Computed values

Si3N4(0001) (β phase, OH: 6.0 nm⁻², NH: 6.0 nm⁻²), N atom (in C12H33N4Zr; bonded to 2 C and Zr; one of 3 alike) of reacted Zr(NEtMe)4 (turned into C12H33N4Zr (with H from the slab, on O)), adsorption density 0.67 nm⁻²; r2SCAN+rVV10 (remark: the surface is metastable, as it has a lower form; other products may be lower); shortest bond length N-C 1.44 Å; longest bond length N-C 1.45 Å; bond length N-Zr 2.04 Å; height above the adsorbate-free surface's top heavy atom 2.5 Å
a-Al2O3 (7.2 OH/nm²), C atom (in a molecule with no bond to the surface; bonded to H, 2 C and Ru; one of 10 alike) of intact adsorbed RuCp2, adsorption density 0.90 nm⁻²; HSE06 ΔSCF on r2SCAN+rVV10 geometries (remark: not checked against measurements; one small patch, and a learned potential made the glass; the surface is metastable, as it has a lower form); core-level C 1s binding-energy shift (relative to C bonded to H, 2 C and Ru in gaseous RuCp2) -0.68 eV
zero-bias MIM junction of FE HfO2(001) (Pca2_1) with Mo(110) on both sides, 8 cation planes thick, bcc Mo strained to fit the film, abrupt single-domain model, polarization counted from cubic fluorite, with 1/2 H added for each outermost cation at its top interface, polarized away from the top interface; TASK on r2SCAN+rVV10 geometries (remark: not checked against measurements); shift of the top interface's electron barrier from the stoichiometric interface's -0.13 eV
H2F3⁻-induced splitting of the B–O bond in the borosilicate glass model BF2-OSi(OH)3 under aqueous conditions, with 3 extra explicit water molecules and 1 M etchant, via an associative route; LC-ωPBE-D3(BJ)/SMD//B3LYP-D4 (remark: this method missed its lab check; no saddle was found, so a constrained structure stands in for it); Gibbs energy of the first transition state relative to the separated reactants (B-O forms and 2 H transfers, 25 °C) 17.3 kJ/mol
monoclinic ZrO2(-111), starting from the bare surface, with 2 Cl put in place of O at 3.0 per nm², recoil ejection of Zr from the surface, kick along the outward normal to the Zr atom, which has 4 Zr-O and 2 Zr-Cl bonds to the surface and lies 2.35 Å below the highest atom, 1.33 nm² cell at 0 K, one trajectory after a recoil of 20.5 eV, the departing fragment being the kicked atoms with any ligands that hung on them, less any that have broken away; r2SCAN molecular dynamics (remark: may be off, as the trajectory didn't conserve energy well); magnetic moment within the departing fragment's atomic spheres (at 112.32 fs) 0.00 μB; magnetic moment within the departing fragment's atomic spheres (at 172.08 fs) 0.00 μB; magnetic moment within the departing fragment's atomic spheres (at 208.84 fs) 0.00 μB; magnetic moment within the departing fragment's atomic spheres (at 244.15 fs) 0.00 μB; magnetic moment within the departing fragment's atomic spheres (at 285.1 fs) 0.00 μB
a shorted capacitor of polar (Pca21) Hf0.5Zr0.5O2 (001) between RuAl(110) electrodes, 8 cation planes thick, ordered alloy, CsCl-type RuAl strained to fit the film, abrupt single-domain model, polarization counted from cubic fluorite, with 1/2 F added for each outermost cation at its top interface, polarized toward the top interface, at the interface that the polarization points toward; r2SCAN+rVV10 (remark: not checked against measurements); areal density of contacts from the film's O to the electrode's Al 5.0 per nm²; shortest length of contacts from the film's O to the electrode's Al 1.79 Å; mean length of contacts from the film's O to the electrode's Al 1.84 Å; areal density of contacts from the film's O to the electrode's Ru 6.3 per nm²; shortest length of contacts from the film's O to the electrode's Ru 2.16 Å; mean length of contacts from the film's O to the electrode's Ru 2.25 Å
clean Si(001)-2×1, with its top layer of As, neutral Te atom on Si's site, 2.36 nm² cell; r2SCAN+rVV10 (remark: this method missed its lab check); segregation energy from the ninth atomic layer to the second atomic layer (negative if favourable) -0.88 eV; segregation energy from the ninth atomic layer to the third atomic layer (between the dimer rows) (negative if favourable) -0.09 eV; segregation energy from the ninth atomic layer to the fourth atomic layer (under a dimer row) (negative if favourable) 0.23 eV; segregation energy from the ninth atomic layer to the sixth atomic layer (negative if favourable) -0.01 eV
cubic IrAl (Pm-3m, #221), vacancy-mediated migration of molybdenum, substitutional on the Ir site, paired with V_Ir; r2SCAN (remark: a structure wasn't relaxed in its final electronic state); Bader charge of Mo (at the transition state) -1.93 e; magnetic moment of Mo (at the transition state) 0 μB; relaxation volume (at the transition state) 4.3 Å³; shortest Mo-Al distance (at the transition state) 2.35 Å; shortest Mo-Ir distance (at the transition state) 2.98 Å
SiH3Cl* → SiH3* + Cl* on Ni/Si-terminated NiSi(111) with 1.9 acac per nm², 1.54 nm² cell, acac: acetylacetonate; RPBE//rev-vdW-DF2 (remark: not checked against measurements); reaction energy (each species adsorbed separately) -0.97 eV
InGaZnO4 (amorphous, quench rate = 270 K/ps), O atom (bonded to 1 In and 3 Zn; 3.48 Å from the defect) at two interstitial H from a split H2 (charge 0; as one H on metal and a hydroxyl; the metals nearest to either H are Zn at 1.7 Å, In at 2.1 Å, Zn at 2.5 Å, Zn at 2.5 Å and In at 2.7 Å); r2SCAN (remark: not checked against measurements; a learned potential made the glass; with the core hole its sign may differ); initial-state O 1s binding-energy shift (relative to its element's mean in the defect-free film) 0.05 eV; initial-state O 1s binding-energy shift (relative to the same atom without the defect) 0.39 eV
GaN (gallium mononitride), arsenic-arsenic pair (As(N)–As(N)), charge +1, spin 1/2, about Cs symmetry, nucleus: Ga with 2 N at 1.87 Å and 2 As at 2.29 Å, 2.29 Å from the atom with the most spin; r2SCAN on HSE06 geometries (remark: the isotropic part lacks core polarization; in a test radical the isotropic part was over 25% off the all-electron value); isotropic ⁶⁹Ga hyperfine coupling a -25.8 MHz; axial ⁶⁹Ga hyperfine coupling b (A∥ = a + 2b) 26.9 MHz
cubic Ni (nickel) (Fm-3m, #225), tensile loading in the [100] direction, uniaxial stress state; PBEsol (remark: past the first instability in PBEsol); magnetic moment (per 1-atom cell, at 15% tensile strain) 0.63 μB; magnetic moment (per 1-atom cell, at 17.5% tensile strain) 0.61 μB; magnetic moment (per 1-atom cell, at 20% tensile strain) 0.59 μB; magnetic moment (per 1-atom cell, at 22.5% tensile strain) 0.58 μB; magnetic moment (per 1-atom cell, at 25% tensile strain) 0.58 μB; magnetic moment (per 1-atom cell, at 27.5% tensile strain) 0.57 μB
elementary step Zn(C2H5)(acac)* → Zn(C2H5)* + acac* over the Pt(111) slab, acac: acetylacetonate; optB88-vdW//rev-vdW-DF2 (remark: the same calculation in rev-vdW-DF2 missed its lab check); energy of the transition state relative to the gas-phase reactant -1.92 eV
exchange reaction C2H4O2 + [TeO(C2H3O2)(OH)4]⁻ ⇌ H2O + [TeO(C2H3O2)2(OH)3]⁻ in aq. solution, ligand, in any protonation state: acetate; r2SCAN-D4/SMD//B3LYP-D4 with no outer waters (remark: not checked against measurements, and ωB97M-V/SMD's mean absolute error on binding constants is 9.3 log units); log10 of the equilibrium constant at 25 °C -2.6
amorphous ternary oxide containing indium and gallium in a mole ratio of 1 to 5, O atom (bonded to 2 In and 1 Ga; to 2 In and 2 Ga without the defect; 2.38 Å from the defect) at an O vacancy holding one H (charge +1; as H on metal; the missing O was bonded to 3 Ga; nearest metals Ga at 2.0 Å, Ga at 2.1 Å, Ga at 2.2 Å, In at 3.5 Å and In at 3.7 Å); HSE06 on r2SCAN geometries (remark: such values missed their lab check; a learned potential made the glass); quadrupole coupling C_Q of ¹⁷O -5.62 MHz
Cl substituting for Si at the (101) twin boundary in C54 TiSi2, 1.24 solute atoms per nm², with a the shortest axis and c the longest; r2SCAN (remark: not checked against measurements; the solute's site lies off the boundary plane); segregation energy from the same sort of site in bulk TiSi2 (negative if bound) (most stable site) 0.05 eV
tetragonal HfSiO4 (hafnium(IV) silicate) (I4_1/amd, #141), substitutional manganese on the hafnium site (Mn(Hf)), charge -1, spin 2, about C2v symmetry, nucleus: O with 1 Si at 1.63 Å, 1 Mn at 2.10 Å and 1 Hf at 2.21 Å, 2.1 Å from the atom with the most spin, mean of 2 alike; PBEsol on HSE06 geometries (remark: the sign means little, as η is near 1); quadrupole coupling eQVzz/h of ¹⁷O 3.34 MHz
calcium-doped HfO2 in the polar Pca2_1 phase, Ca on 6.25% of cation sites with compensating V_O on 3.12% of O sites, on a (001) polar-phase template at -2% epitaxial strain, in its own energetically favored orientation, one Hf30Ca2O62 quasirandom configuration; r2SCAN+rVV10; volume per cation site 33.29 Å³; mean in-plane stress (positive if tensile) -1.7 GPa
amorphous In-Zn oxide (In:Zn = 1:3), O atom (bonded to 1 In and 4 Zn; 2.77 Å from the defect) at an O vacancy holding one H (charge -1; as H on metal; the missing O was bonded to 1 In and 3 Zn; nearest metals Zn at 1.9 Å, Zn at 2.0 Å, Zn at 2.1 Å, In at 2.2 Å and Zn at 3.1 Å); LAK on r2SCAN geometries (remark: such values missed their lab check; a learned potential made the glass; it may ionize in a larger cell; metals trap two of the electrons, and in HSE06 such forms are almost never as stable as charge +1); quadrupole coupling C_Q of ¹⁷O -1.64 MHz
antiparallel bilayer made of MgBr2 lying on SnSe2, stacked midway between the AbC AcB and AbC BaC configurations, stacking sequence read from the bottom up, capital letters denote anions, lattice-matched by strain; optB86b-vdW (remark: not checked against measurements; sensitive to the choice of valence shells); energy relative to AbC AcB stacking 13.24 meV per unit cell; interlayer spacing between the facing atomic planes 3.330 Å
SiHCl3(ads) → SiCl3(ads) + H(ads) on Mo3Si(110) (Si termination, Br precoverage 7.4 nm⁻²), slab cell with a surface area of 1.35 nm²; harmonic transition-state theory on r2SCAN+rVV10//rev-vdW-DF2 (remark: the same calculation in rev-vdW-DF2 missed its lab check on clean surfaces' barriers; the layer rearranges into a higher form than its reference, and a lower one may exist; DFT didn't follow the whole path; may be too fast, as any rise to the separated fragments isn't counted); log10 of the forward rate constant in s⁻¹ (200 °C) -2.6; log10 of the forward rate constant in s⁻¹ (300 °C) -0.1; log10 of the forward rate constant in s⁻¹ (400 °C) 1.6; log10 of the reaction probability per collision from the gas (300 °C, if the layer doesn't block it) -13.5
hexagonal lanthanum sesquioxide, germanium-hydrogen pair (Ge(La)–H(i)), charge +2, C1 symmetry, local vibrational mode: the 2nd highest of 3 found about its light atoms, a bend or wag of H across its bond to O; HSE06 at r2SCAN's lattice; harmonic wavenumber 877 cm-1
amorphous ternary oxide containing gallium and zinc in a mole ratio of 1 to 5, Ga atom (neighbours O at 1.81, 1.86, 1.91, 2.07 and 2.15 Å; nearest metal Ga at 2.79 Å; 2.67 Å from the defect) at interstitial H (charge +1; as a hydroxyl; nearest metals Zn at 2.5 Å, Zn at 2.5 Å, Ga at 2.7 Å, Zn at 2.9 Å and Zn at 3.3 Å); LAK ΔSCF on r2SCAN geometries (remark: not checked against measurements; a learned potential made the glass; without the cell's charged background, about 0.2 eV higher per unit of positive charge); core-level Ga 2p binding-energy shift (relative to its element's mean in the defect-free film) 0.63 eV
the aqueous cleavage of the Si-C bond of Si(OH)3-CF3 (a cluster model of a low-k film, as made or after a plasma) by HF2⁻, 3 further explicit waters, etchant at 1 mol/L, associative path; ωB97M-V/SMD//B3LYP-D4 (remark: this method missed its lab check); electronic energy of the reactant complex relative to the separated reactants -67.1 kJ/mol; electronic energy of the first transition state relative to the separated reactants (Si-F forms and H transfer) -51.4 kJ/mol; electronic energy of the intermediate relative to the separated reactants (adduct) -92.0 kJ/mol; electronic energy of the second transition state relative to the separated reactants (Si-C breaks and H transfer) -6.5 kJ/mol; electronic energy of the product complex relative to the separated reactants -185.4 kJ/mol
reaction Ru(Me-amd)2(CO)2* → Ru(CH3NC(CH3)NCH2)(Me-amd)(CO)2* + H* on Ru(10-15) precovered with 5.9 CO per nm², 1.69 nm² cell, Me-amd: N,N'-dimethylacetamidinate; RPBE//rev-vdW-DF2 (remark: it binds differently on the clean surface); energy of the transition state less that on the clean surface, both relative to the gas 2.39 eV
dimerized Si(100) (2×1) with a monolayer of H, one on each dimer atom, C atom (in C5H7NiO2; bonded to H and 2 C) of the adsorbed product of the step Si-H* + Ni(acac)2 → Si-Ni(acac)* + Hacac, adsorption density 0.85 nm⁻²; r2SCAN ΔSCF on r2SCAN+rVV10 geometries (remark: its lab check passed, but had no case like this; the product may have lower forms); core-level C 1s binding energy (from the vacuum level of the adsorbate-free surface, calibrated to one measured line) 288.43 eV
hexagonal Ti5Si3 (pentatitanium trisilicide) (P6_3/mcm, #193), nitrogen-vacancy pair (N(i)–V(Ti)), vacancy on the 6g Ti site, in a hole beside the vacant site; RPBE (remark: not checked against measurements; a lower pair with a displaced host atom isn't counted; probably only metastable against splitting into two defects); formation energy relative to that of N's most stable site (extreme Ti-rich limit, where a native defect costs no energy) 4.07 eV; formation energy relative to that of N's most stable site (extreme Si-rich limit, where a native defect costs no energy) 2.65 eV; formation energy relative to that of N's most stable site (chemical potentials midway between their two extremes) 3.36 eV
the reaction CH3OH* → CH3* + OH* on Ir(211) precovered with 1.6 (MeCp) per nm², 1.82 nm² cell; rev-vdW-DF2 (remark: a lower path, on which other bonds change too, may exist); C-O distance in the transition state (breaking bond) 1.85 Å; magnitude of the transition state's imaginary frequency (rigid slab) 595 cm-1; net Bader charge on the adsorbate in the transition state -0.12 e; zero-point correction to the forward barrier -0.12 eV
amorphous In-Ga-Zn oxide (In:Ga:Zn = 1:4:1), O atom (bonded to 1 In and 3 Ga at 1.93 to 2.19 Å), defect-free, quenched sample 5; LAK on r2SCAN geometries (remark: such values missed their lab check; a learned potential made the glass); quadrupole coupling C_Q of ¹⁷O 1.38 MHz
reaction Rh(EtCp)(cod)* + O* → Rh(EtCp)* + cyclo[CH(O)CH2CH2CHCHCH2CH2CH]* on Rh(211) precovered with 7.9 O per nm², 1.78 nm² cell, cod: 1,5-cyclooctadiene; RPBE//rev-vdW-DF2 (remark: the layer rearranges into a higher form than its reference, and a lower one may exist; the barrier may be too high, as the path starts above the reactants' lowest state; only an estimate, as no saddle converged); activation barrier from the separately adsorbed reactants 2.51 eV
tetragonal SiO2 (silicon(IV) oxide) (P4_12_12, #92), α-cristobalite structure, tension along [110] under uniaxial stress; r2SCAN (remark: past the first instability in r2SCAN); volume change (at 14.7% tensile strain) 20.6 %
metathesis reaction NiHCl + SiH4 → NiH2 + SiH3Cl in the gas phase; transition-state theory with Eckart tunneling on r2SCAN-D4//ωB97X-D3(BJ) (remark: not checked against measurements); log10 of the rate constant in cm³ molecule⁻¹ s⁻¹ (100 °C, high-pressure limit) -18.0; log10 of the rate constant in cm³ molecule⁻¹ s⁻¹ (200 °C, high-pressure limit) -16.3; log10 of the rate constant in cm³ molecule⁻¹ s⁻¹ (300 °C, high-pressure limit) -15.4; log10 of the rate constant in cm³ molecule⁻¹ s⁻¹ (400 °C, high-pressure limit) -14.8